DFT-r2SCAN gives Be2 Ca1 Rb2 S4 (C2/m) a calculated least direct gap of 3.41 eV.
GW (G₀W₀@r2SCAN) predicts that SiSeS (P21/c) has a calculated least direct gap of 4.50 eV, a quasiparticle weight at valence top of 0.78, a quasiparticle weight at conduction bottom of 0.81, a calculated band gap with spin-orbit coupling of 4.45 eV and a calculated least direct gap with spin-orbit coupling of 4.50 eV.